DFT results

Within rev-vdW-DF2//r2SCAN+rVV10, Mo(CO)6 on the (0001) face of low-quartz SiO2 bearing 9.7 geminal silanol groups per nm² (non-dissociative adsorption, θ = 0.70 nm⁻²) (remark: the same calculation in r2SCAN+rVV10 missed its lab check) is found to have an adsorption energy, negative when adsorption is favourable of -0.44 eV.